Compound	System	Method	Remark	d_min(H–Ge), q = 0 [Å]	H off-site displacement, q = 0 [Å]
rutile germania	substitutional hydrogen on the oxygen site (H(O))	DFT-r2SCAN	this charge state isn't settled	1.63	0.29